ZrRhCuIn (space group F-43m, no. 216) by PET-OMat-S (machine-learned potential) → modulus of rigidity (Hill average) 29.41 GPa, polycrystalline Young's modulus (Hill) 82.29 GPa, elastic tensor component C11 150.0 GPa, elastic tensor component C12 128.7 GPa, elastic tensor component C44 56.37 GPa, Voigt-Reuss-Hill Poisson ratio ν_VRH 0.399